Q: What does PET-MAD-S 1.6 (machine-learned potential) give for ordered HgS$_{0.875}$Se$_{0.125}$ in P3m1?
A: The bulk modulus is 53 GPa.

Task: estimate the hybrid DFT (HSE06) result for Ni$_{2}$CoBa$_{6}$Ge$_{3}$ in Cm.
Answer: calculated band gap 0.00 eV

Task: estimate the DFT (PBEsol) result for ZrScMg in I4mm.
Answer: lowest optical phonon at the zone centre (negative if imaginary) 181.0 cm⁻¹, resistivity from phonons at 300 K (in the basal plane) 36.04 μΩ cm, resistivity from phonons at 300 K (along c) 44.67 μΩ cm, electron-phonon coupling constant λ 0.336 and electrons' mean free path at 300 K 6.189 nm

Q: What does vdW-DF2 give for MgAg2SiS4 in I-42m?
A: The volume is 24.1 Å³/atom.

Task: estimate the hybrid DFT (HSE06) result for AuTa in P4/mmm (3 + 3 superlattice) (remark: doubtful: it includes the strain energy of another functional's geometry).
Answer: formation energy -0.10 eV/atom

Task: estimate the DFT (PBEsol) result for Pd$_{2}$NiO$_{4}$ in Cmmm.
Answer: volume 11.4 Å³/atom

Q: What does MACE-MPA-0 (machine-learned potential) give for TiCuB in Cmcm (remark: without LO-TO splitting)?
A: The highest zone-center phonon is 722 cm-1.

Q: What does DFT (PBEsol) give for La$_{2}$Sr$_{3}$O$_{6}$ in I4/mmm?
A: The electron effective mass is 0.40 m_e.

Q: What does DFT (r2SCAN) give for ordered CdSe$_{0.75}$Te$_{0.25}$ in Pm?
A: The volume is 30.4 Å³/atom.

Task: estimate the vdW-DF2 result for Mg2Al2Te4Se in P-3m1 (+1% uniaxial strain along [1-100]).
Answer: volume 31.5 Å³/atom

Q: What does DFT (r2SCAN) give for Ca4Bi2O in I4/mmm?
A: The volume is 26.4 Å³/atom.

Task: estimate the DFT (r2SCAN) result for MAX-phase GaTa$_{2}$C (-2.4% biaxial strain in the (0001) plane) (remark: without LO-TO splitting).
Answer: highest zone-center phonon 689 cm-1